Ar3 K4 Rb2 Te3 in I4/mmm, no. 139
functional: r²SCAN
total magnetic moment per atom: 0.00 μB/atom

PtIrF8 in P-1
functional: r²SCAN
formation enthalpy: -1.45 eV/atom

Ba2CrRuO6 in P63mc
functional: r²SCAN
total magnetic moment per atom: 0.00 μB/atom

MnFe2Co in Fm-3m
functional: PBE
calculated VBM–CBM gap: 0.00 eV

Bi2 O6 Zn1 in P42/mnm, no. 136
functional: r²SCAN+rVV10
total magnetic moment per atom: 0.00 μB/atom

RbKCl in P4/nmm
functional: r²SCAN+rVV10
total magnetic moment per atom: 0.00 μB/atom

CsNaTe in P4/nmm
functional: HSEsol
formation enthalpy: -1.15 eV/atom

AcOI2 in C2/m
functional: r²SCAN+rVV10
total magnetic moment per atom: 0.00 μB/atom

ordered Mg2.5Zn0.5As2 in P3m1, no. 156
functional: r²SCAN+rVV10
formation enthalpy: -0.68 eV/atom

In1 Os1 Sn1 Y6 in Immm, no. 71
functional: r²SCAN
cell volume per atom: 28.4 A^3/atom

LiAuC2 in P-6m2
functional: r²SCAN
calculated VBM–CBM gap: 1.53 eV

rhombohedral antimony triiodide in R-3, no. 148
functional: rev-vdW-DF2
calculated density: 5.07 g/cm³
energy above the convex hull of competing phases: -125 meV per atom
measured: density = 4.917 g/cm³ (hexagonal, 290 K)

BiF3 (bismuth trifluoride) in I-4, no. 82
functional: r²SCAN
calculated density: 8.07 g/cm³
energy above the convex hull of competing phases: 39 meV per atom
atomization energy per atom: 3.80 eV/atom
measured: BiF3 (cubic, Fm-3m): density = 8.3 g/cm³ (298 K); BiF3 (phase not stated): cohesive energy = 3.47 eV per atom (heats of formation)

As6 Re3 Si1 in I4/mmm, no. 139
functional: r²SCAN+rVV10
formation enthalpy: -0.14 eV/atom

Al3 Fe4 Mn3 V2 in P-3m1, no. 164
functional: r²SCAN
cell volume per atom: 11.7 A^3/atom

BaGaSn in I41md
functional: r²SCAN
calculated density: 5.69 g/cm³
energy above the convex hull of competing phases: 68 meV per atom
atomization energy per atom: 3.32 eV/atom
DOS(EF): 0.60 per eV per atom

WMoOsB in R3m
functional: a learned potential, which relaxed it where DFT didn't
average atomic volume at the MLIP-relaxed geometry: 13.11 A^3/atom
energy of formation from structural optimisation using only a machine-learning force field: 0.042 eV/atom
distance to the convex hull for the structure optimised solely with a machine-learnt potential: 308 meV per atom

FeSbO4 (iron antimonate) in P-421m, no. 113
functional: r²SCAN
largest local moment: 3.89 μ_B
μ0M: 0.00 T
energy gain of the FM state over the most stable alternative spin configuration: -131 meV per magnetic atom

Zr3Fe3BeGe2 in P-62m
functional: PBE
calculated density: 7.24 g/cm³
energy above the convex hull of competing phases: 39 meV per atom
atomization energy per atom: 5.45 eV/atom
DOS(EF): 0.62 per eV per atom

CsB3O5 (cesium triborate) in P212121, no. 19
functional: r²SCAN+rVV10
calculated density: 3.47 g/cm³
energy above the convex hull of competing phases: -15 meV per atom
atomization energy per atom: 6.40 eV/atom
measured: density = 3.357 g/cm³ (single crystal)

Ca3 Ga1 Ni5 in I212121, no. 24
functional: r²SCAN
total magnetic moment per atom: 0.00 μB/atom

cinnabar HgTe in P3121
functional: HSE06 with spin-orbit coupling
HSE06 Rashba coefficient αR at the CBM: 0.27 eV Å
single-axis share of the spin texture at the conduction band minimum in HSE06: 90 %
HSE06-calculated overall uniaxial share of spin polarisation at the conduction band edge: 89 %
valley splitting at the valence band maximum (HSE06): 0.000 meV
HSE06 lowest direct band gap minus fundamental band gap, both including spin–orbit coupling: 0.05 eV

Al1 Au3 in Pm-3m, no. 221
functional: r²SCAN
cell volume per atom: 16.8 A^3/atom

Fe3Cr3O8 in R-3m
functional: r²SCAN+U
largest local moment: 3.73 μ_B
μ0M: 0.31 T
energy gain of the FM state over the most stable alternative spin configuration: -93 meV per magnetic atom